Neutral Se_Pt (6-fold site) in AgPt₂Se₃ (P3̄m1, #164) (36-atom cell, from the pure elements) was studied in PET-OMat-S (machine-learned potential), where its E_f equals 1.1 eV.

Neutral V_Sc (13-fold site) in Ag₃RuSc₄ (P4/mmm, #123) (32-atom cell, from the pure elements) was studied in GGA-PBEsol, where its E_f equals 3.3 eV.

A neutral C vacancy (next to 3 Nb and 3 Ta) in Ta3Nb2TiC6 (P-1) (24-atom cell, from the pure elements) was studied in DFT-LDA (remark: doubtful: it includes the strain energy of another functional's geometry), where its E_f equals 0.7 eV.

Within rev-vdW-DF2, neutral Brᵢ in La₂GeBr₂ (P3̄m1, #164) (35-atom cell, from the pure elements) (remark: doubtful: it includes the strain energy of another functional's geometry) is found to have an E_f of -0.9 eV.

Neutral V_In (site 1 of 5) in GaIn₅As₄Sb₂ (Pmm2, #25) (24-atom cell, from the pure elements) was studied in GGA-PBEsol (remark: doubtful), where its E_f equals 3.3 eV.

Within HSE06 hybrid DFT, neutral V_Pd (next to 1 Au, 8 Pd and 3 Sn) in Sn₂AuPd₈ (Immm, #71) (33-atom cell, from the pure elements) (remark: doubtful: it includes the strain energy of another functional's geometry) is found to have an E_f of 1.3 eV.

Neutral Ag_Cu (next to 12 Cu) in Cu₃Ag₄ (R3̄m, #166) (28-atom cell, Ag-rich) was studied in r2SCAN meta-GGA, where its E_f equals 0.2 eV.

Within HSE06+D3(BJ), neutral V_Br (2-fold site) in TaRbSBr₄ (C2, #5) (28-atom cell, from the pure elements) (remark: doubtful: it includes the strain energy of another functional's geometry) is found to have an E_f of 3.1 eV.

A neutral W vacancy in Ta6WC7 (C2/m) (56-atom cell, from the pure elements) was studied in MACE-MPA-0 (machine-learned potential), where its E_f equals 1.9 eV.

Within GGA-PBEsol, neutral V_Se (next to 3 Cd and 1 Zn) in ZnCdMgSe₃ (P3m1, #156) (48-atom cell, from the pure elements) is found to have an E_f of 2.6 eV.

Neutral Hᵢ in Al₄In₃As₇ (Cm, #8) (42-atom cell, from the pure elements) was studied in PET-OMat-S+D3(BJ) (machine-learned potential), where its E_f equals 1.1 eV.

Within HSE06 hybrid DFT, neutral Nᵢ in ZnHf₄N₂S (P6̄m2, #187) (32-atom cell, from the pure elements) (remark: doubtful: it includes the strain energy of another functional's geometry) is found to have an E_f of -0.6 eV.

Neutral V_As (4-fold site) in Be₄NaAs₃ (R3̄m, #166) (32-atom cell, from the pure elements) was studied in BEEF-vdW, where its E_f equals 3.0 eV.

A neutral V vacancy (site 2 of 2) in V4AuCuC2 (P-6m2) (32-atom cell, from the pure elements) was studied in r²SCAN+SOC, where its E_f equals 3.7 eV.

Within r2SCAN meta-GGA, a neutral Zr-on-Zn antisite in Sc2ZrZn (P4/mmm) (32-atom cell, from the pure elements) is found to have an E_f of 2.5 eV.

Neutral Pt_Zn (next to 8 La) in Zn₅PtLa₆ (C2/m, #12) (36-atom cell, from the pure elements) was studied in HSE06 hybrid DFT (remark: doubtful: it includes the strain energy of another functional's geometry), where its E_f equals -1.9 eV.

Within AM05, a neutral Bi vacancy (8-fold site) in Ba5Bi2O2 (P4/mmm) (36-atom cell, from the pure elements) (remark: doubtful: it includes the strain energy of another functional's geometry) is found to have an E_f of 3.0 eV.

Within GGA-PBEsol, neutral Ta_Mo (next to 3 Mo, 2 Ta and 3 W) in Mo₄W₃Ta₄ (C2/m, #12) (44-atom cell, from the pure elements) is found to have an E_f of -0.1 eV.

Within HSE06 hybrid DFT, neutral Ga_Sn in Sn₂GaIn₆ (C2/m, #12) (27-atom cell, from the pure elements) (remark: doubtful: it includes the strain energy of another functional's geometry) is found to have an E_f of 0.0 eV.

Neutral V_Ta (next to 5 Se and 1 Te) in Mo₂Ta₂Se₅Te₃ (P1, #1) (24-atom cell, from the pure elements) was studied in TM (remark: doubtful: it includes the strain energy of another functional's geometry), where its E_f equals 3.4 eV.

Within PET-OMat-S+D3(BJ) (machine-learned potential), neutral V_Cd (site 1 of 5) in Zn₂Cd₅Te₇ (R3m, #160) (42-atom cell, from the pure elements) is found to have an E_f of 1.9 eV.

Within SevenNet-l3i5 (machine-learned potential), neutral V_Te (next to 3 Cd and 1 Zn) in ZnHgCd₂Te₄ (Pm, #6) (32-atom cell, from the pure elements) is found to have an E_f of 2.2 eV.

Within r2SCAN meta-GGA, neutral V_Zn (site 3 of 3) in AlZn₅Y₆ (Cmmm, #65) (36-atom cell, from the pure elements) is found to have an E_f of 1.4 eV.

Neutral V_Ni (site 3 of 5) in Ni₁₄CrNb (P4/mmm, #123) (32-atom cell, from the pure elements) was studied in SevenNet-l3i5 (machine-learned potential), where its E_f equals 1.4 eV.

Neutral V_S (3-fold site) in Cd₂CaCs₂S₄ (C2/m, #12) (36-atom cell, from the pure elements) was studied in HSE06 hybrid DFT (remark: doubtful: it includes the strain energy of another functional's geometry), where its E_f equals 2.6 eV.

Within PET-MAD-S 1.6 (machine-learned potential), neutral Cu_Pt (next to 2 Cu and 10 Pt) in CuPt₈ (I4/mmm, #139) (27-atom cell, Pt-rich) is found to have an E_f of 0.1 eV.

Neutral V_Cd (site 1 of 3) in AlInCd₃O₆ (R3m, #160) (33-atom cell, from the pure elements) was studied in r²SCAN+rVV10, where its E_f equals 5.5 eV.

Neutral Caᵢ in calcium iodide (CaI₂) (R3̄m, #166) (36-atom cell, I-rich) was studied in PET-OMat-S+D3(BJ) (machine-learned potential), where its E_f equals 6.7 eV.

Within LAK, neutral V_Ir (next to 12 Ir) in InIr₇ (Fm3̄m, #225) (32-atom cell, Ir-rich) (remark: doubtful: it includes the strain energy of another functional's geometry) is found to have an E_f of 2.2 eV.

Neutral V_Mn in Cu₂Rh₅Mn (I4/mmm, #139) (32-atom cell, from the pure elements) was studied in HSE06 hybrid DFT (remark: doubtful: it includes the strain energy of another functional's geometry), where its E_f equals 3.1 eV.

Within r2SCAN meta-GGA, neutral As_P in B₄PAsSb₂ (I4̄2m, #121) (40-atom cell, from the pure elements) is found to have an E_f of 0.6 eV.

Within GGA-PBEsol, neutral Crᵢ in AlCr₃Zn₂Se₈ (R3̄m, #166) (28-atom cell, from the pure elements) is found to have an E_f of 2.2 eV.